Calculated properties

We ran optB88-vdW//rev-vdW-DF2 on the PH3 adsorbate on Rh(100) (remark: the same calculation in rev-vdW-DF2 missed its lab check on binding energies) and found that its Gibbs free energy change on adsorption (harmonic) at 200 °C and 10 Pa is -0.61 eV, its Gibbs free energy change on adsorption (harmonic) at 300 °C and 10 Pa is -0.39 eV and its Gibbs free energy change on adsorption (harmonic) at 400 °C and 10 Pa is -0.18 eV.
We ran optB88-vdW//rev-vdW-DF2 on the Al(iPr-amd)Cl2 fragment adsorbed on Al-terminated NiAl(100) (iPr-amd: N,N'-diisopropylacetamidinate) (remark: the same calculation in rev-vdW-DF2 missed its lab check on binding energies) and found that its Gibbs free energy change on adsorption (harmonic) at 200 °C and 10 Pa is -1.15 eV, its Gibbs free energy change on adsorption (harmonic) at 300 °C and 10 Pa is -0.80 eV and its Gibbs free energy change on adsorption (harmonic) at 400 °C and 10 Pa is -0.46 eV.
We ran rev-vdW-DF2 on HfCp2Cl2 adsorbed on Si-terminated HfSi(210) (axes b < c < a) (remark: this method missed its lab check on binding energies) and found that its Gibbs free energy change on adsorption (harmonic) at 200 °C and 10 Pa is -0.53 eV, its Gibbs free energy change on adsorption (harmonic) at 300 °C and 10 Pa is -0.24 eV and its Gibbs free energy change on adsorption (harmonic) at 400 °C and 10 Pa is 0.04 eV.
When Mo(PF3)6 on Mo/N-terminated β-Mo2N(001) is calculated with rev-vdW-DF2 (remark: this method missed its lab check on binding energies), the Gibbs free energy change on adsorption (harmonic) at 200 °C and 10 Pa is 0.79 eV, the Gibbs free energy change on adsorption (harmonic) at 300 °C and 10 Pa is 1.07 eV and the Gibbs free energy change on adsorption (harmonic) at 400 °C and 10 Pa is 1.33 eV.
When the Zn(C2H5)2 adsorbate on Pt(111) is calculated with optB88-vdW//rev-vdW-DF2 (remark: the same calculation in rev-vdW-DF2 missed its lab check on binding energies; some starts fell apart, so it may be short-lived), the Gibbs free energy change on adsorption (harmonic) at 200 °C and 10 Pa is -0.43 eV, the Gibbs free energy change on adsorption (harmonic) at 300 °C and 10 Pa is -0.18 eV and the Gibbs free energy change on adsorption (harmonic) at 400 °C and 10 Pa is 0.06 eV.
We ran r2SCAN+rVV10//rev-vdW-DF2 on CH2CHCHCCH2* on Al/Cu-terminated η2-CuAl(001), Miller indices in the b < c < a setting (remark: the same calculation in rev-vdW-DF2 missed its lab check on binding energies) and found that its Gibbs free energy change on adsorption (harmonic) at 200 °C and 10 Pa is -1.14 eV, its Gibbs free energy change on adsorption (harmonic) at 300 °C and 10 Pa is -0.84 eV and its Gibbs free energy change on adsorption (harmonic) at 400 °C and 10 Pa is -0.53 eV.
We ran r2SCAN+rVV10//rev-vdW-DF2 on NiCl2 adsorbed on Ni/Si-terminated NiSi(010) (axes b < a < c) (remark: the same calculation in rev-vdW-DF2 missed its lab check on binding energies; some starts fell apart, so it may be short-lived) and found that its Gibbs free energy change on adsorption (harmonic) at 200 °C and 10 Pa is -2.41 eV, its Gibbs free energy change on adsorption (harmonic) at 300 °C and 10 Pa is -2.14 eV and its Gibbs free energy change on adsorption (harmonic) at 400 °C and 10 Pa is -1.88 eV.
When the NH3 adsorbate on Ir(100) is calculated with rev-vdW-DF2 (remark: this method missed its lab check on binding energies), the Gibbs free energy change on adsorption (harmonic) at 200 °C and 10 Pa is -0.25 eV, the Gibbs free energy change on adsorption (harmonic) at 300 °C and 10 Pa is -0.03 eV and the Gibbs free energy change on adsorption (harmonic) at 400 °C and 10 Pa is 0.18 eV.
We ran rev-vdW-DF2 on Al(Me-amd)Cl2/Al3Sc(111) (Al/Sc termination) (Me-amd: N,N'-dimethylacetamidinate) (remark: this method missed its lab check on binding energies; a pose with a barely broken bond is lower; some starts fell apart, so it may be short-lived) and found that its Gibbs free energy change on adsorption (harmonic) at 200 °C and 10 Pa is 0.01 eV and its Gibbs free energy change on adsorption (harmonic) at 300 °C and 10 Pa is 0.31 eV.
When Al(MeCp) adsorbed on Al-terminated D023-ZrAl3(110) is calculated with r2SCAN+rVV10//rev-vdW-DF2 (remark: the same calculation in rev-vdW-DF2 missed its lab check on binding energies), the Gibbs free energy change on adsorption (harmonic) at 200 °C and 10 Pa is -0.91 eV, the Gibbs free energy change on adsorption (harmonic) at 300 °C and 10 Pa is -0.65 eV and the Gibbs free energy change on adsorption (harmonic) at 400 °C and 10 Pa is -0.39 eV.
When SiI3CH3(ads) on Mo5Si3(110) with Si termination is calculated with rev-vdW-DF2 (remark: this method missed its lab check on binding energies), the Gibbs free energy change on adsorption (harmonic) at 200 °C and 10 Pa is 0.51 eV, the Gibbs free energy change on adsorption (harmonic) at 300 °C and 10 Pa is 0.78 eV and the Gibbs free energy change on adsorption (harmonic) at 400 °C and 10 Pa is 1.05 eV.
When Al(CH3)2F(ads) on Ni2Al3(10-11) with Al termination is calculated with rev-vdW-DF2 (remark: this method missed its lab check on binding energies), the Gibbs free energy change on adsorption (harmonic) at 200 °C and 10 Pa is -0.42 eV, the Gibbs free energy change on adsorption (harmonic) at 300 °C and 10 Pa is -0.16 eV and the Gibbs free energy change on adsorption (harmonic) at 400 °C and 10 Pa is 0.10 eV.